{"compound": "free-standing Hf0.5Zr0.5O2 slab (parent phase: polar orthorhombic Pca21, orientation: (111), cation layers: 5)", "system": "c-axis polarization, plane-by-plane Hf/Zr alternation, 1 extra F⁻ on the + surface and as many F in place of O on the − surface per 45 Å² cell", "method": "one-shot HSE06 on r2SCAN+rVV10 orbitals and geometries", "remark": "not checked against measurements; the k-mesh can miss a band edge", "E_vac − E_CBM(bulk) at the positive polar face [eV]": 2.65, "bulk-referenced electron affinity (negative polarization face) [eV]": 2.15}
{"compound": "cubic HfO2 (111) slab model (space group P-43m, 4 cation layers, no substrate)", "system": "clean surface, symmetry-constrained", "method": "HSE06 on r2SCAN+rVV10 geometries", "remark": "not checked against measurements; keeps its phase only while its symmetry is held; the k-mesh can miss a band edge", "electron affinity from the bulk band edge for the surface with the higher vacuum level [eV]": 2.39, "electron affinity (EA) based on the bulk conduction band edge, on the side where the vacuum level is lower [eV]": 2.35}
{"compound": "free-standing ZrO2 slab (parent phase: polar orthorhombic Pca21, orientation: (011), cation layers: 8)", "system": "polar axis [001], 38 Å² surface cell with 1 × (N substituted for O on the P+ surface, H⁺ adsorbed on the P− surface)", "method": "HSE06 on r2SCAN+rVV10 geometries", "remark": "not checked against measurements; sensitive to the arrangement of H; the k-mesh can miss a band edge", "E_vac − E_CBM(bulk) at the positive polar face [eV]": 1.50, "bulk-referenced electron affinity (negative polarization face) [eV]": 1.23}